Simulation summary

| crystal | case | method | remark | result |
|---|---|---|---|---|
| atomic Si on a single PtSe2 sheet (1T polytype, isolated adatom) | - | rev-vdW-DF2 | not checked against measurements; the adatom is metastable, as it's lower once it enters or rearranges the surface | energy of adsorption from the free atom (negative for stable adsorption) -2.821 eV |
| MoS2 (2H polytype, P63/mmc) containing 5.8×10²⁰ As atoms per cm³ on 1.56% of its S lattice sites | bulk layered crystal, periodic array of neutral dopants, at the undoped r2SCAN+rVV10 lattice, no spin-orbit coupling | LAK on r²SCAN+rVV10 geometries | not checked against measurements | hole–dopant scattering potential (rms matrix element × cell volume) for states 0.57 Å⁻¹ apart and 0.48 eV from the band edge 59 eV Å³ |
| silicon-rich hydrogenated amorphous silicon nitride (SiN:H) with 13% H (modelled as Si52N56H16) | reaction Si-H + HCl → Si-Cl + H2 of one molecule with one Si-H bond, at one 1.5 Å bond picked for a low transition state and for a low product, with the attacked Si bonded to 1 H, 2 N and 1 Si, and the leaving H to 1 Si | r²SCAN on r²SCAN+rVV10 geometries | barely checked against measurements; the glass is a bond-switching model; probably about 0.2 eV too low, to judge by coupled cluster on molecules | E(TS) − E(free molecule) − E(empty glass) 0.49 eV; barrier height from the molecule's lowest-energy configuration adjacent to the bond 0.57 eV |
| GaN | nearest-neighbor B_Ga–V_N pair, net spin 1 μB at charge +2 and 0 μB at charge +1, in a metastable form at charge +1 | r²SCAN | one charge is never the lowest (negative U) | ΔQ (+2/+1) 3.66 amu^½ Å; largest single-atom relaxation between charge states +2 and +1 0.26 Å |